Task: estimate the r2SCAN+rVV10 result for N2/wz-ZnO(10-10) (clean) (not dissociated, surface concentration 0.75E14 cm-2).
Answer: shortest interfacial N-Zn bond, adsorbate N to substrate Zn 2.32 angstrom and largest Δd(N-N) on adsorption 0.000 angstrom